Relaxed structures from a DFT study of Mn on Ga's site at the Ga core of the perfect 60° dislocation in GaAs (F-43m)

They can include metastable forms and reference structures, such as a clean host or a free molecule. Learned potentials proposed many of the starting structures, and made any amorphous part.

The defect in the dipole's cell (As288Ga287Mn, charge +2, net moment 4 μB), relaxed in r2SCAN:
576
Lattice="18.9511 -19.7375 -0.8986 22.6495 19.7375 0.508 0 0 16.0337" pbc="T T T"
As 24.867 -0.426 -0.219
Ga 27.125 0.451 -0.209
As 23.022 -3.704 0.005
Ga 18.342 -2.874 -0.01
Ga 25.333 -2.867 0.016
Ga 23.188 -6.169 0.137
As 16.098 -3.745 0.081
As 20.635 -16.861 0.216
Ga 23.019 -16.026 0.209
As 23.186 -13.56 0.239
As 25.605 -10.28 0.23
Ga 20.933 -9.449 0.222
As 20.878 -6.987 0.159
As 27.951 -6.935 0.203
Ga 16.273 -6.186 0.221
As 30.302 -3.476 0.187
Ga 16.122 -16.023 0.278
As 16.275 -13.57 0.335
Ga 25.552 -12.769 0.252
Ga 18.582 -12.735 0.27
As 18.626 -10.279 0.27
Ga 27.952 -9.451 0.269
Ga 30.291 -6.024 0.268
Ga 14.073 -9.472 0.389
As 14.013 -7.05 0.391
Ga 11.642 -3.008 0.412
As 11.134 -0.635 0.382
As 11.787 -10.28 0.518
Ga 32.797 -2.793 0.487
Ga 9.475 -6.362 0.624
As 7.161 -7.045 0.731
As 40.399 -0.437 0.673
Ga 35.881 0.501 0.732
As 9.468 -3.981 0.752
As 33.359 -0.343 0.771
Ga 5.164 -2.854 0.882
As 36.445 2.904 0.859
Mn 30.786 0.621 1.004
Ga 32.112 3.989 1.003
Ga 34.447 7.053 0.967
As 5.699 -0.439 1.077
Ga 8.125 0.336 1.07
Ga 1.178 0.441 1.053
As 8.818 2.744 1.14
As 29.949 2.981 1.131
As 32.133 6.374 1.066
Ga 29.816 10.285 1.17
Ga 11.358 3.45 1.267
As 11.315 5.998 1.251
Ga 13.653 6.916 1.327
Ga 27.576 7.068 1.252
As 13.657 9.435 1.275
As 27.526 9.491 1.266
Ga 16 10.263 1.349
Ga 25.329 13.586 1.344
Ga 25.485 3.728 1.405
As 18.41 6.148 1.409
As 25.326 6.178 1.354
Ga 20.718 6.977 1.405
As 20.671 9.44 1.378
Ga 22.975 10.276 1.354
As 23.026 12.735 1.384
As 16.058 12.753 1.356
Ga 18.416 13.551 1.399
As 25.498 16.04 1.426
As 14.449 -0.535 1.546
As 16.26 2.834 1.464
As 23.238 2.854 1.509
Ga 18.566 3.683 1.495
As 18.604 16.019 1.464
Ga 20.979 16.859 1.471
Ga 16.685 0.389 1.667
Ga 23.657 0.413 1.739
As 21.388 -0.436 1.751
As 28.554 -0.286 1.757
As 19.523 -3.709 2.017
Ga 21.807 -2.878 1.98
As 26.608 -3.659 2.058
Ga 14.931 -2.918 2.066
Ga 28.93 -2.722 2.103
Ga 19.53 -16.021 2.227
Ga 22.04 -12.733 2.243
As 22.094 -10.267 2.23
Ga 24.426 -9.454 2.224
As 17.425 -7.004 2.226
As 24.392 -6.977 2.157
Ga 19.707 -6.165 2.155
Ga 26.721 -6.138 2.183
As 17.19 -16.882 2.268
As 19.708 -13.562 2.268
As 29.117 -10.326 2.293
Ga 17.489 -9.452 2.278
As 31.471 -6.901 2.306
Ga 15.184 -12.717 2.353
As 15.203 -10.283 2.381
Ga 12.871 -6.258 2.411
As 12.744 -3.845 2.398
Ga 10.639 -9.517 2.545
Ga 33.844 -6.129 2.452
As 33.984 -3.638 2.501
As 10.613 -7.118 2.603
Ga 36.418 -2.871 2.568
As 36.921 -0.433 2.702
Ga 39.322 0.424 2.682
Ga 6.072 -6.205 2.758
Ga 8.457 -3.087 2.796
As 6.155 -3.774 2.863
Ga 32.477 0.811 2.887
Ga 35.455 3.815 2.89
As 33.15 3.142 3
As 35.539 6.233 2.958
As 9.042 -0.722 3.098
As 2.255 -0.416 3.051
Ga 4.636 0.438 3.078
As 5.198 2.863 3.111
Ga 7.649 3.621 3.139
Ga 28.821 3.82 3.134
Ga 30.992 7.115 3.095
As 7.758 6.11 3.163
As 28.737 6.25 3.215
Ga 10.139 6.885 3.234
As 30.964 9.517 3.152
As 12.671 2.707 3.31
As 24.116 9.45 3.35
Ga 12.487 10.308 3.258
Ga 26.396 10.303 3.282
As 26.425 12.74 3.333
Ga 13.149 0.242 3.43
As 26.631 2.895 3.415
Ga 14.994 3.635 3.425
As 14.882 6.118 3.356
As 21.89 6.155 3.414
Ga 17.21 6.961 3.399
Ga 24.172 6.997 3.36
As 17.18 9.439 3.363
Ga 19.508 10.259 3.382
As 19.568 12.727 3.401
Ga 21.896 13.56 3.396
Ga 24.423 16.887 3.444
As 19.781 2.855 3.523
Ga 22.061 3.697 3.492
As 22.088 16.021 3.465
Ga 27.181 0.486 3.646
As 17.909 -0.44 3.718
Ga 20.178 0.409 3.712
As 24.917 -0.421 3.754
As 23.025 -3.701 4.014
Ga 18.341 -2.874 3.998
Ga 25.336 -2.865 4.013
Ga 23.19 -6.167 4.145
As 16.098 -3.745 4.089
As 20.637 -16.861 4.224
Ga 23.019 -16.025 4.217
As 23.187 -13.559 4.247
As 25.607 -10.277 4.238
Ga 20.933 -9.449 4.231
As 20.88 -6.986 4.168
As 27.958 -6.928 4.211
Ga 16.272 -6.186 4.229
As 30.321 -3.451 4.179
Ga 16.118 -16.03 4.284
As 16.275 -13.576 4.343
Ga 25.554 -12.767 4.26
Ga 18.581 -12.737 4.278
As 18.627 -10.279 4.278
Ga 27.955 -9.445 4.277
Ga 30.297 -6 4.277
Ga 14.072 -9.471 4.399
As 14.013 -7.049 4.4
Ga 11.641 -3.008 4.421
As 11.134 -0.636 4.391
As 11.787 -10.276 4.53
Ga 32.831 -2.752 4.499
Ga 9.473 -6.364 4.633
As 7.16 -7.047 4.739
As 40.402 -0.437 4.676
Ga 35.878 0.46 4.718
As 9.467 -3.982 4.761
As 33.451 -0.316 4.773
Ga 5.164 -2.854 4.891
As 36.453 2.874 4.862
Ga 34.444 7.058 4.983
As 5.697 -0.438 5.085
Ga 8.124 0.336 5.079
Ga 1.179 0.441 5.058
As 8.818 2.744 5.149
Ga 32.134 3.996 5.053
As 32.13 6.38 5.086
As 29.913 3.107 5.173
Ga 27.582 7.051 5.23
Ga 29.815 10.282 5.177
Ga 11.358 3.451 5.276
As 11.316 5.999 5.26
Ga 13.653 6.917 5.336
As 13.658 9.437 5.284
As 27.529 9.478 5.262
Ga 25.475 3.727 5.412
As 18.411 6.149 5.417
As 25.327 6.175 5.358
Ga 20.718 6.977 5.413
As 20.671 9.44 5.386
Ga 16 10.266 5.357
Ga 22.975 10.276 5.36
As 23.025 12.735 5.392
As 16.058 12.757 5.362
Ga 18.416 13.554 5.405
Ga 25.329 13.586 5.353
As 25.497 16.04 5.435
As 16.261 2.834 5.472
As 23.233 2.853 5.51
Ga 18.567 3.683 5.501
As 18.604 16.022 5.466
Ga 20.979 16.86 5.476
As 14.449 -0.534 5.554
As 21.399 -0.436 5.746
Ga 16.685 0.389 5.675
Ga 23.673 0.414 5.711
As 28.297 -0.369 5.771
As 19.523 -3.71 6.024
Ga 21.806 -2.879 5.986
As 26.612 -3.66 6.064
Ga 14.932 -2.918 6.074
Ga 28.96 -2.778 6.122
Ga 30.271 0.907 6.107
Ga 19.53 -16.022 6.234
As 22.095 -10.267 6.238
Ga 24.427 -9.454 6.231
As 17.424 -7.006 6.234
As 24.392 -6.977 6.166
Ga 19.706 -6.166 6.163
Ga 26.721 -6.14 6.19
As 17.193 -16.884 6.275
As 19.709 -13.563 6.276
Ga 22.04 -12.733 6.251
As 29.118 -10.324 6.301
Ga 17.488 -9.454 6.286
As 31.474 -6.896 6.312
Ga 15.183 -12.722 6.361
As 15.202 -10.288 6.388
Ga 12.872 -6.256 6.42
As 12.745 -3.844 6.406
Ga 33.847 -6.127 6.461
As 33.999 -3.638 6.507
Ga 10.64 -9.512 6.556
As 10.614 -7.114 6.612
Ga 36.431 -2.867 6.578
As 36.946 -0.433 6.702
Ga 39.33 0.421 6.689
Ga 6.071 -6.206 6.766
Ga 8.457 -3.087 6.805
Ga 32.559 0.735 6.845
As 6.155 -3.774 6.871
Ga 35.462 3.799 6.887
As 33.176 3.089 7.009
As 35.541 6.22 6.963
As 9.041 -0.721 7.106
As 2.252 -0.414 7.06
Ga 4.634 0.439 7.087
As 5.197 2.864 7.119
Ga 7.649 3.621 7.147
Ga 30.995 7.128 7.112
Ga 28.768 3.913 7.177
As 7.758 6.111 7.171
As 28.718 6.317 7.239
Ga 10.14 6.886 7.242
As 30.964 9.527 7.164
As 12.672 2.707 7.319
Ga 12.488 10.311 7.266
Ga 26.4 10.293 7.284
As 26.426 12.734 7.338
Ga 13.15 0.242 7.439
As 26.61 2.906 7.435
Ga 14.996 3.635 7.433
As 14.883 6.119 7.364
As 21.892 6.153 7.421
Ga 17.211 6.962 7.407
Ga 24.174 6.997 7.367
As 17.18 9.441 7.37
As 24.116 9.449 7.357
Ga 19.508 10.261 7.39
As 19.567 12.729 7.409
Ga 21.895 13.562 7.404
As 19.78 2.854 7.53
Ga 22.06 3.695 7.501
As 22.085 16.023 7.473
Ga 24.421 16.889 7.452
As 17.915 -0.441 7.722
Ga 20.185 0.409 7.712
Ga 27.057 0.486 7.716
As 24.834 -0.438 7.78
As 23.02 -3.708 8.022
Ga 18.341 -2.875 8.006
Ga 25.331 -2.875 8.022
As 16.098 -3.746 8.097
As 20.637 -16.861 8.232
Ga 23.019 -16.025 8.226
As 25.608 -10.277 8.246
Ga 20.932 -9.451 8.239
As 20.877 -6.989 8.176
As 27.959 -6.927 8.219
Ga 16.272 -6.187 8.237
Ga 23.187 -6.173 8.153
As 30.337 -3.448 8.201
Ga 16.12 -16.033 8.291
As 23.188 -13.559 8.255
Ga 25.554 -12.767 8.269
Ga 18.581 -12.738 8.286
As 18.626 -10.281 8.286
Ga 27.955 -9.446 8.286
Ga 30.301 -6.004 8.286
As 16.277 -13.578 8.351
Ga 14.072 -9.473 8.406
As 14.013 -7.051 8.407
Ga 11.642 -3.007 8.429
As 11.134 -0.634 8.4
As 11.787 -10.281 8.536
Ga 32.865 -2.752 8.511
Ga 9.473 -6.361 8.642
As 7.16 -7.044 8.749
As 40.401 -0.435 8.691
Ga 35.903 0.443 8.724
As 9.468 -3.98 8.77
As 33.508 -0.331 8.779
Ga 5.162 -2.853 8.898
As 36.461 2.866 8.866
Ga 32.139 3.977 9.037
Ga 34.445 7.051 8.986
As 5.695 -0.437 9.094
Ga 8.123 0.337 9.087
Ga 1.177 0.441 9.071
As 32.132 6.364 9.089
As 8.818 2.745 9.157
As 29.901 3.122 9.169
Ga 29.814 10.287 9.189
Ga 11.358 3.451 9.284
As 11.316 5.999 9.268
Ga 13.654 6.917 9.344
Ga 27.567 7.073 9.264
As 13.658 9.437 9.291
As 27.524 9.494 9.281
Ga 25.462 3.735 9.434
As 18.413 6.148 9.425
As 25.32 6.181 9.374
Ga 20.72 6.977 9.421
As 20.671 9.441 9.394
Ga 16.001 10.266 9.365
Ga 22.976 10.275 9.369
As 23.025 12.736 9.4
As 16.059 12.757 9.371
Ga 18.417 13.555 9.416
Ga 25.328 13.586 9.358
As 25.496 16.04 9.442
As 16.264 2.834 9.48
As 23.224 2.855 9.526
Ga 18.57 3.682 9.511
As 18.606 16.023 9.48
Ga 20.98 16.862 9.487
As 14.453 -0.534 9.562
Ga 16.691 0.389 9.682
Ga 23.636 0.415 9.745
As 21.375 -0.441 9.764
As 28.275 -0.367 9.779
As 19.521 -3.712 10.033
Ga 21.803 -2.882 9.996
As 26.605 -3.664 10.074
Ga 14.932 -2.918 10.082
Ga 28.949 -2.779 10.127
Ga 30.26 0.906 10.056
Ga 19.532 -16.022 10.243
As 22.094 -10.268 10.246
Ga 24.426 -9.455 10.24
As 17.423 -7.007 10.243
As 24.391 -6.979 10.174
Ga 19.704 -6.168 10.171
Ga 26.719 -6.144 10.198
As 17.196 -16.884 10.283
As 19.709 -13.563 10.284
Ga 22.04 -12.733 10.259
As 29.118 -10.325 10.309
Ga 17.487 -9.455 10.294
As 31.475 -6.9 10.321
Ga 15.183 -12.724 10.367
As 15.202 -10.289 10.396
Ga 12.872 -6.256 10.427
As 12.745 -3.844 10.414
Ga 33.848 -6.132 10.472
As 34.001 -3.643 10.528
Ga 10.64 -9.513 10.561
As 10.614 -7.115 10.619
Ga 36.433 -2.868 10.594
As 36.944 -0.433 10.727
Ga 39.329 0.421 10.708
Ga 6.071 -6.202 10.774
Ga 8.457 -3.086 10.813
Ga 32.545 0.735 10.795
As 6.154 -3.771 10.879
Ga 35.462 3.796 10.883
As 33.175 3.082 11.005
As 35.541 6.217 10.969
As 9.042 -0.72 11.114
As 2.249 -0.415 11.072
Ga 4.633 0.438 11.097
As 5.196 2.863 11.128
Ga 30.998 7.12 11.115
Ga 7.648 3.621 11.155
Ga 28.771 3.895 11.2
As 7.758 6.11 11.179
As 30.965 9.521 11.17
As 12.672 2.707 11.326
As 28.723 6.305 11.253
Ga 10.139 6.885 11.251
Ga 12.488 10.308 11.274
Ga 26.393 10.307 11.299
As 26.423 12.743 11.349
Ga 13.152 0.242 11.445
As 26.608 2.907 11.45
Ga 14.996 3.634 11.441
As 14.883 6.118 11.371
As 21.889 6.154 11.433
Ga 17.211 6.961 11.415
Ga 24.17 6.998 11.384
As 17.181 9.439 11.378
As 24.115 9.451 11.368
Ga 19.509 10.26 11.399
As 19.567 12.73 11.419
Ga 21.896 13.562 11.414
As 19.781 2.855 11.543
Ga 22.061 3.697 11.52
As 22.085 16.024 11.485
Ga 24.421 16.887 11.462
As 17.91 -0.441 11.736
Ga 20.178 0.409 11.733
Ga 27.058 0.491 11.739
As 24.835 -0.436 11.794
As 23.018 -3.709 12.031
Ga 18.342 -2.875 12.015
Ga 25.328 -2.874 12.035
As 16.098 -3.745 12.105
As 20.634 -16.862 12.243
Ga 23.018 -16.026 12.236
Ga 20.932 -9.451 12.247
As 20.877 -6.989 12.184
As 27.955 -6.932 12.228
Ga 16.272 -6.187 12.246
Ga 23.186 -6.173 12.162
As 30.322 -3.46 12.206
Ga 16.122 -16.031 12.297
As 23.187 -13.56 12.264
Ga 25.553 -12.769 12.278
Ga 18.581 -12.738 12.294
As 18.626 -10.281 12.295
As 25.606 -10.279 12.255
Ga 27.953 -9.449 12.294
Ga 30.296 -6.014 12.294
As 16.276 -13.577 12.358
Ga 14.072 -9.473 12.413
As 14.013 -7.05 12.415
Ga 11.642 -3.007 12.437
As 11.135 -0.634 12.406
As 11.787 -10.28 12.543
Ga 32.833 -2.772 12.522
Ga 9.475 -6.361 12.649
As 40.395 -0.435 12.709
Ga 35.875 0.454 12.737
As 7.161 -7.043 12.755
As 9.468 -3.98 12.777
As 33.446 -0.334 12.761
Ga 5.163 -2.853 12.908
As 36.459 2.871 12.869
Ga 32.148 3.974 13.033
Ga 34.445 7.054 12.989
As 5.697 -0.438 13.102
Ga 8.124 0.336 13.096
Ga 1.175 0.441 13.084
As 32.134 6.363 13.096
As 8.818 2.744 13.165
As 29.916 3.12 13.196
Ga 29.815 10.288 13.193
Ga 11.358 3.45 13.292
As 11.316 5.998 13.276
Ga 27.566 7.077 13.269
As 13.658 9.434 13.299
As 27.524 9.498 13.286
As 18.411 6.148 13.435
As 25.323 6.177 13.385
Ga 13.654 6.915 13.351
Ga 20.718 6.977 13.432
As 20.671 9.44 13.404
Ga 16.001 10.262 13.374
Ga 22.975 10.277 13.379
As 23.025 12.736 13.409
As 16.06 12.752 13.381
Ga 18.417 13.554 13.427
Ga 25.328 13.587 13.37
As 16.261 2.834 13.489
As 23.236 2.856 13.541
Ga 18.567 3.683 13.521
Ga 25.483 3.728 13.467
As 18.603 16.024 13.497
As 25.497 16.041 13.452
Ga 20.978 16.861 13.5
As 14.45 -0.534 13.571
Ga 16.686 0.389 13.693
As 21.387 -0.436 13.779
As 28.275 -0.369 13.793
Ga 23.655 0.418 13.769
As 19.522 -3.71 14.042
Ga 21.805 -2.879 14.006
As 26.604 -3.662 14.084
Ga 14.933 -2.917 14.09
Ga 28.949 -2.782 14.138
Ga 24.426 -9.456 14.249
As 24.39 -6.979 14.183
Ga 19.706 -6.166 14.18
Ga 26.718 -6.143 14.207
Ga 30.213 0.943 14.194
As 17.186 -16.882 14.295
Ga 19.528 -16.022 14.253
As 19.707 -13.563 14.293
Ga 22.039 -12.734 14.268
As 22.094 -10.268 14.255
As 29.117 -10.328 14.318
Ga 17.489 -9.453 14.302
As 17.424 -7.005 14.251
As 31.471 -6.906 14.329
Ga 15.186 -12.719 14.374
As 15.203 -10.285 14.404
Ga 12.874 -6.255 14.436
As 12.745 -3.843 14.423
Ga 33.844 -6.138 14.479
As 33.987 -3.649 14.534
Ga 10.643 -9.511 14.569
As 10.615 -7.114 14.627
Ga 36.416 -2.869 14.606
As 36.901 -0.426 14.745
Ga 39.311 0.425 14.721
Ga 6.072 -6.205 14.783
Ga 8.457 -3.087 14.821
Ga 32.606 0.764 14.792
As 6.156 -3.774 14.888
Ga 35.476 3.81 14.884
As 33.188 3.11 15.016
As 35.543 6.228 14.975
As 9.042 -0.721 15.122
As 2.255 -0.415 15.079
Ga 4.636 0.438 15.105
As 5.197 2.863 15.136
Ga 30.998 7.131 15.119
Ga 7.649 3.62 15.164
As 7.757 6.11 15.188
As 30.968 9.53 15.176
As 12.671 2.707 15.335
Ga 28.819 3.923 15.25
As 28.722 6.325 15.257
Ga 10.139 6.883 15.259
Ga 12.487 10.303 15.282
Ga 26.397 10.301 15.31
Ga 14.994 3.634 15.45
As 14.882 6.118 15.38
As 21.891 6.154 15.441
Ga 17.21 6.96 15.425
Ga 24.172 7 15.391
As 17.18 9.438 15.388
As 24.115 9.452 15.376
Ga 19.508 10.258 15.407
As 19.568 12.727 15.427
As 26.425 12.739 15.359
Ga 21.896 13.561 15.423
Ga 13.15 0.242 15.455
As 26.654 2.886 15.462
Ga 22.06 3.696 15.528
As 22.088 16.021 15.492
Ga 24.423 16.888 15.47
As 19.779 2.855 15.551
As 17.91 -0.44 15.744
Ga 20.179 0.409 15.741
